Computed values

r2SCAN+rVV10 run on TaW3S8 (P-6m2) finished: calculated density = 7.408 g/cm³, average nearest-neighbor distance ⟨dNN⟩ = 2.423 angstrom, a-axis lattice constant = 3.213 angstrom, cell parameter along the c axis = 24.80 angstrom, ⟨dNN⟩ (S site, 3-fold coordination) = 2.423 angstrom
DFT (r2SCAN) run on SrCa2Al4O9 (R32) finished: calculated density = 4.117 g/cm³, average nearest-neighbor distance ⟨dNN⟩ = 1.975 angstrom, a-axis lattice constant = 5.232 angstrom, cell parameter along the c axis = 21.42 angstrom, ⟨dNN⟩ (Al site, 6-fold coordination) = 1.927 angstrom